r2SCAN meta-GGA gives a (110) slab of Ag<sub>3</sub>SbF<sub>12</sub> (P-1) (F termination above F and 2 F) a tensile surface stress τ averaged over in-plane directions of 0.2 N/m.
r2SCAN meta-GGA gives a (010) slab of Sc<sub>2</sub>Se<sub>2</sub>S (C2/m) (ScSe<sub>2</sub> termination above Sc<sub>2</sub>S<sub>2</sub>) a tensile surface stress τ averaged over in-plane directions of 0.1 N/m.
r2SCAN meta-GGA predicts that the (100) surface of Y5Ir2 (C2/c) (ending in Y over Ir) has a tensile surface stress τ averaged over in-plane directions of 0.9 N/m.
r2SCAN+rVV10 predicts that a (010) slab of AgGaTeSe (Cc) (GaSe termination above AgTe) has a tensile surface stress τ averaged over in-plane directions of 0.7 N/m.
r2SCAN meta-GGA gives a (110) slab of Fe<sub>2</sub>AlO<sub>4</sub> spinel (half a plane of FeO<sub>2</sub> termination above FeAlO<sub>2</sub>) a tensile surface stress τ averaged over in-plane directions of 3.7 N/m.
r2SCAN+rVV10 predicts that the (60-1) surface of CaSb2O4 (C2/m) (ending in half a plane of Sb over O, O, O, half a plane of Sb, Ca, half a plane of Sb, O, O, O, O, O, half a plane of Sb and Ca) has a tensile surface stress τ averaged over in-plane directions of 0.2 N/m.
r2SCAN meta-GGA predicts that a (20-1) slab of Sc<sub>3</sub>NiSi<sub>3</sub> (C2/m) (Sc termination above ScSi) has a tensile surface stress τ averaged over in-plane directions of 0.6 N/m.
r2SCAN meta-GGA gives a (210) slab of NbIrGe (Pnma) (Ge termination above Nb) a tensile surface stress τ averaged over in-plane directions of 2.4 N/m.
r2SCAN meta-GGA predicts that a (010) slab of orthorhombic silver gallium disulfide (S termination above AgGa) has a tensile surface stress τ averaged over in-plane directions of 0.3 N/m.
r2SCAN meta-GGA predicts that the (001) surface of Co2GaAl (P4/mmm) (ending in half a plane of Co over GaAl) has a tensile surface stress τ averaged over in-plane directions of 1.3 N/m.
r2SCAN meta-GGA predicts that a (001) slab of WCo<sub>3</sub> (Pmmn) (2 Co termination above Co) has a tensile surface stress τ averaged over in-plane directions of 2.1 N/m.
r2SCAN meta-GGA predicts that a (112) slab of Y<sub>2</sub>AgAu<sub>3</sub>Al<sub>4</sub> (P-4m2) (AuAl termination above Y<sub>2</sub>AgAuAl<sub>2</sub>) has a tensile surface stress τ averaged over in-plane directions of 1.1 N/m.
r2SCAN meta-GGA predicts that a (01-12) slab of Ca<sub>3</sub>GeN<sub>3</sub> (R-3) (Ca termination above N) has a tensile surface stress τ averaged over in-plane directions of 0.0 N/m.
r2SCAN meta-GGA gives a (010) slab of Ba<sub>4</sub>RuIr<sub>2</sub>O<sub>10</sub> (Cmc2<sub>1</sub>) (2 O termination above 2 Ba and RuIrO<sub>2</sub>) a tensile surface stress τ averaged over in-plane directions of 0.9 N/m.
r2SCAN meta-GGA gives a (100) slab of MnCoGa<sub>2</sub> (P4/mmm) (half a plane of Ga termination above MnCo) a tensile surface stress τ averaged over in-plane directions of 0.9 N/m.
r2SCAN meta-GGA gives a (010) slab of CaBi<sub>2</sub>RhO<sub>6</sub> (P2<sub>1</sub>/c) (half a plane of O termination above O, BiO, CaRh, BiO, O and 2 O) a tensile surface stress τ averaged over in-plane directions of 0.6 N/m.